Calculated properties

Formula  Space group  Theory  Hole mass (along c) [m_e]
potassium nickel antimonide (K₂NiSb₂)  Cmcm  r2SCAN+rVV10  1.1